Calculated properties

Compound	Symmetry	Case	Functional	Remark	Electron effective mass [electron masses]
monoclinic ordered Ge₀.₅Sn₀.₅O₂	P2₁/m	-	PBEsol	-	0.23
RbCaYTe3	Cmcm	-	PBE	-	0.86
tetragonal ordered Ba₀.₅Sr₀.₅TiO₃	P4mm	superlattice, 2/2 stacking	PBE	-	0.65
Y4AlInN6	Pmmm	1 + 1 superlattice	LDA	doubtful	0.31